1. amorphous HfO<sub>2</sub> surface with an OH density of 6.7 nm⁻², reaction [C7H5O2]* + HfCl4 → Cl* + [C7H5O2]HfCl3* at a full inhibitor layer of benzoic acid (bound by PhCOOH + OH* → C7H5O2* + H2O; 5.0 per nm²), less one molecule per cell,, supercell area of 1.19 nm²: r2SCAN+rVV10 (remark: an unconfirmed saddle; one patch of a glass that a learned potential made) partial charge of the reacting O atom at the transition state from Bader analysis -1.26 e, partial charge of the reacting Cl atom at the transition state from Bader analysis -0.68 e
2. bare TiN(100) slab, reaction [C6H6N]* + WCl5 → Cl* + [C6H6N]WCl4 at a full inhibitor layer of aniline (bound by aniline → C6H6N* + ½ H2; 4.5 per nm²), A = 1.78 nm², P = 10 Pa: transition-state theory on rev-vdW-DF2//r2SCAN+rVV10 (remark: not checked against measurements; from a constrained structure, not a true saddle; the top may be a constrained point on the way into the layer; with estimated vibrations) log10 of the reaction probability per impingement at T = 400 °C -17.1
3. clean W(110) surface, tetrakis(dimethylamido)hafnium adsorbed on a full inhibitor layer of acetone (bound by acetone → C3H5O* + ½ H2; 4.7 per nm²), less one molecule per cell,, A = 1.48 nm², P = 10 Pa: transition-state theory on r2SCAN+rVV10 (remark: not checked against measurements; with estimated vibrations) log10 of the equilibrium site occupancy (fraction of sites) by the intact molecule at 250 °C, neglecting reactions -6.9
4. w-CoO(0001) with a bridging OH density of 5.7 × 10¹⁴ cm⁻² (Co native oxide model), reaction O-[C6H11]* + MoCl5 → O-MoCl4* + [C6H11]Cl* at a full inhibitor layer of 3-hexyne (bound by hexyne + H* → C6H11*; 2.8 per nm²), less one molecule per cell,, supercell area of 1.40 nm²: r2SCAN+rVV10 (remark: an unconfirmed saddle; its electronic state is in doubt) reacting C-Cl distance at the transition state 1.90 Å, reacting Mo-O distance at the transition state 1.94 Å, reacting C-O distance at the transition state 1.92 Å, reacting Mo-Cl distance at the transition state 2.61 Å
5. copper native-oxide model Cu<sub>2</sub>O(100) (5.6 bridging OH nm⁻²) with the O-MoO<sub>2</sub>Br* formed by O-H* + MoO<sub>2</sub>Br<sub>2</sub> → O-MoO<sub>2</sub>Br* + HBr, reaction MoO2Br* + H2 → MoHOBr(OH)*, supercell area of 1.43 nm²: r2SCAN+rVV10 partial charge of the reacting Mo atom at the transition state from Bader analysis 2.42 e, partial charge of the reacting O atom at the transition state from Bader analysis -0.97 e
6. amorphous SiO2 with 4.1 OH per nm², bis(cyclopentadienyl)dihydridomolybdenum adsorbed on a full inhibitor layer of acetic acid (bound by AcOH + OH* → C2H3O2* + H2O; 3.4 per nm²), less one molecule per cell,, 1.45 nm² cell: r2SCAN+rVV10 (remark: one patch of a glass that a learned potential made; the slab has a lower form) shortest distance from the molecule's H to an inhibitor's O 2.50 Å, height of the precursor Mo atom above the topmost heavy atom of the undisturbed layer 0.7 Å, net Bader charge on the adsorbed molecule 0.02 e
7. Ru(0001), with a quarter layer of O in hcp hollows (2×2), reaction [C6H6N]* + MoO2Cl2 → Cl* + [C6H6N]MoO2Cl* at a full inhibitor layer of aniline (bound by aniline → C6H6N* + ½ H2; 4.0 per nm²), 1.76 nm² cell, gas at 10 Pa: transition-state theory on r2SCAN+rVV10 (remark: not checked against measurements; from a constrained structure, not a true saddle; with estimated vibrations) log10 of the attempt frequency for reaction from the adsorbed state in s⁻¹ at 400 °C 12.5, log10 k<sub>fwd</sub> (k<sub>fwd</sub> in s⁻¹, adsorbed reactant) at 400 °C 1.9
8. hydroxylated monoclinic ZrO2(-111), with 4.5 bridging OH per nm², carrying the product of O-H* + RuCpEt(CO)2 → O-RuEt(CO)2* + CpH, reaction RuEt(CO)2* + H2 → RuH(CO)2* + C2H6, supercell area of 1.33 nm²: ωB97M-V//r2SCAN+rVV10 (remark: not checked against measurements; the reference surface relaxed to a lower form) ΔE<sub>rxn</sub> (separated reactants → adsorbed products) -0.89 eV, overall reaction energy, separated reactants to separated products -0.48 eV, reaction energy between isolated reactants and isolated products, surface annealed -0.90 eV, byproduct desorption energy, E<sub>des</sub> 0.40 eV
9. clean Mo(110) surface, reaction MoCl5 → MoCl4* + Cl* at a full inhibitor layer of (dimethylamino)dimethyl(3,3,3-trifluoropropyl)silane (bound by SiMe2(C2H4CF3)(NMe2) → SiC7H15NF3* + ½ H2; 2.0 per nm²), less one molecule per cell,, A = 1.54 nm², P = 10 Pa: transition-state theory on r2SCAN+rVV10 (remark: not checked against measurements; an upper limit; other bonds change too; with estimated vibrations) log10 of the net turnover frequency in s⁻¹ at 250 °C, neglecting competing reactions 4.1, log10 of the net turnover frequency in s⁻¹ at 400 °C, neglecting competing reactions 4.1, log10 of the net turnover frequency in s⁻¹ at 550 °C, neglecting competing reactions 4.0
10. clean Cu(110) surface, reaction Ru(tmm)(CO)3 → Ru(tmm)(CO)2* + CO* (Ru(tmm)(CO)3 = tricarbonyl(trimethylenemethane)ruthenium), supercell area of 1.08 nm²: optB88-vdW//r2SCAN+rVV10 (remark: r2SCAN+rVV10 missed its lab check on barriers; a higher saddle may lie on the way; the adsorbed molecule has a nearly broken bond) activation barrier from the adsorbed state 0.84 eV
11. amorphous Al<sub>2</sub>O<sub>3</sub> surface with an OH density of 7.2 nm⁻², reaction [C6H5N]H* + ZnEt2 → [C6H5N]ZnEt* + C2H6 (ZnEt2 = diethylzinc) at a full inhibitor layer of aniline (bound by aniline + OH* → C6H6N* + H2O; 4.5 per nm²), less one molecule per cell,, A = 1.11 nm², P = 10 Pa: transition-state theory on ωB97M-V//r2SCAN+rVV10 (remark: not checked against measurements; an unconfirmed saddle; crowded by its periodic images; one patch of a glass that a learned potential made; the slab has a lower form; with estimated vibrations) log10 k<sub>fwd</sub> (k<sub>fwd</sub> in s⁻¹, adsorbed reactant) at 250 °C -2.7
12. bare cubic TaN(100), distorted, reaction Hf(NMe2)4 → Hf(NMe2)3* + NMe2* (Hf(NMe2)4 = tetrakis(dimethylamido)hafnium) at a full inhibitor layer of 3-hexyne (bound by hexyne → C6H9* + ½ H2; 3.2 per nm²), less one molecule per cell,, 1.54 nm² cell, gas at 10 Pa: transition-state theory on r2SCAN+rVV10 (remark: not checked against measurements; from a constrained structure, not a true saddle; its electronic state is in doubt; the ideal slab's distortion is peculiar to this cell; with estimated vibrations) log10 of the attempt frequency for reaction from the adsorbed state in s⁻¹ at 250 °C 8.4, log10 k<sub>fwd</sub> (k<sub>fwd</sub> in s⁻¹, adsorbed reactant) at 250 °C -5.1
13. amorphous InGaZnO<sub>4</sub> surface with an OH density of 6.9 nm⁻², reaction O-H* + MoOCl4 → O-MoOCl3* + HCl, supercell area of 1.16 nm²: HSE06-D3(BJ)//r2SCAN+rVV10 (remark: not checked against measurements; one patch of a glass that a learned potential made; other bonds change too; the slab has a lower form) overall reaction energy, separated reactants to separated products -1.71 eV
14. clean Co(0001) surface, reaction MoCl5 → MoCl4* + Cl* at a full inhibitor layer of trimethoxy(propyl)silane (bound by Si(nPr)(OMe)3 → SiC6H15O3* + ½ H2; 1.4 per nm²), less one molecule per cell,, A = 1.47 nm², P = 10 Pa: transition-state theory on optB88-vdW//r2SCAN+rVV10 (remark: not checked against measurements; an unconfirmed saddle; its electronic state is in doubt; with estimated vibrations) log10 k<sub>fwd</sub> (k<sub>fwd</sub> in s⁻¹, adsorbed reactant) at 400 °C 11.1